Simulation summary

| Crystal | Case | Theory | Remark | Isotropic ¹¹⁵In hyperfine coupling [MHz] | Principal ¹¹⁵In hyperfine value (smallest in size) [MHz] | Principal ¹¹⁵In hyperfine value (middle in size) [MHz] | Principal ¹¹⁵In hyperfine value (largest in size) [MHz] |
|---|---|---|---|---|---|---|---|
| melt-quenched amorphous InGaZnO₄ (quench rate 270 K/ps) | In atom (neighbours O at 2.04, 2.06, 2.10, 2.11 and 2.31 Å; nearest metal Zn at 2.94 Å; 7.41 Å from the defect) at an O vacancy holding one H (charge 0; as H on metal; the missing O was bonded to 2 In and 2 Zn; nearest metals Zn at 1.7 Å, Zn at 1.8 Å, Ga at 2.7 Å, In at 2.7 Å and Ga at 3.3 Å) | r²SCAN | not checked against measurements; a learned potential made the glass; it may ionize in a larger cell; this method's Ga and In couplings were 30 to 70% too small in two measured radicals; the isotropic part lacks core polarization; this form is never the stable one in HSE06 | 69.5 | 68.4 | 68.6 | 71.6 |